Computed values

BaAgGa [C2/m] was studied in DFT-r2SCAN, where its principal EFG component Vzz at the Ga site equals -3.28 ×10²¹ V/m², its EFG asymmetry parameter η at the Ga site equals 0.52, its abs(CQ) for Ga equals 13.5 MHz and its maximum gallium nuclear quadrupole resonance (NQR) frequency equals 7.07 MHz.
NpFe [Fd-3m] was studied in DFT-r2SCAN, where its plasma frequency ωp equals 2.50 eV, its root mean square (RMS) electron velocity on the Fermi surface equals 2.23 ×10⁵ m/s, its resistivity–mean free path product (ρλ) equals 18.9 ×10⁻¹⁶ Ω m² and its transport spin polarisation equals 53 %.
BaPt4Bi12 [Im-3] was studied in r²SCAN+rVV10, where its spectral position of the reflectivity minimum equals 470 nm and its reflectivity at the dip wavelength equals 55 %.
SmYBr3 [C2/m] was studied in r²SCAN+rVV10 (remark: 4f levels left out), where its calculated minimum direct band gap equals 0.81 eV.
GdMnB4 [Pbam] was studied in DFT-r2SCAN, where its elastic modulus c44 equals 182 GPa, its elastic modulus c55 equals 186 GPa and its elastic modulus c66 equals 217 GPa.
Within DFT-r2SCAN, BiSbO3 [C2/c] is found to have a V/N of 17 Å3/atom.
Within DFT-r2SCAN, YNbSi [I4/mmm] is found to have a principal EFG component Vzz at the Si site of -0.47 ×10²¹ V/m² and an EFG asymmetry parameter η at the Si site of 0.00.
Within DFT-r2SCAN, Sr2IrPdGa4 [Amm2] is found to have a plasma frequency ωp of 3.98 eV, a root mean square (RMS) electron velocity on the Fermi surface of 5.29 ×10⁵ m/s, a resistivity–mean free path product (ρλ) of 17.6 ×10⁻¹⁶ Ω m², a smallest principal plasma frequency of 2.98 eV, a plasma frequency along the direction where it is highest of 4.78 eV and a resistivity scaling figure of merit ρλ for the best axis of 13.0 ×10⁻¹⁶ Ω m².
Within r²SCAN+U, PbCu2(SeO3)3 [P-1] is found to have a dNN(Se–O) of 1.69 angstrom, a dNN(Cu–O) of 1.93 angstrom and a dNN(Pb–O) of 2.42 angstrom.
Within r²SCAN+rVV10, C6H3Ag2ClO4S [P21/c] is found to have an abs(CQ) for Cl of 69.5 MHz and a maximum chlorine nuclear quadrupole resonance (NQR) frequency of 34.8 MHz.
Within DFT-r2SCAN, CaNi3Ge2 [P63/mmc] is found to have a width of the hyperbolic frequency range of 0.19 eV and a mean imaginary dielectric constant ε₂ due to interband transitions at wavelengths of 800 to 2500 nm of 16.
Within r²SCAN+rVV10 shifted to the HSE06 gap, BaSrMgSe3 [Pnma] is found to have an index of refraction along a at a wavelength of 589 nm of 2.35, a refractive index n along [010] at λ = 589 nm of 2.32 and a refractive index along the c axis at 589 nm of 2.35.
Within DFT-r2SCAN, Zr6FeSi2 [P-62m] is found to have a Fe magnetic moment of 1.97 Bohr magnetons.
Within DFT-r2SCAN, FeRu3 [Pmmn] is found to have an elastic modulus c44 of 130 GPa, an elastic modulus c55 of 137 GPa and an elastic modulus c66 of 132 GPa.
TlAgInBr5 [C2/c] was studied in r²SCAN+rVV10, where its principal EFG component Vzz at the Tl site equals -11.3 ×10²¹ V/m², its EFG asymmetry parameter η at the Tl site equals 0.76, its principal EFG component Vzz at the Ag site equals -12.5 ×10²¹ V/m², its EFG asymmetry parameter η at the Ag site equals 0.05, its principal EFG component Vzz at the In site equals -2.99 ×10²¹ V/m² and its EFG asymmetry parameter η at the In site equals 0.25.
Within DFT-r2SCAN, Sc5Cu2 [C2/c] is found to have an ε2 at 3 eV excluding the intraband (Drude) term of 10 and an ε2 at 5 eV excluding the intraband (Drude) term of 5.5.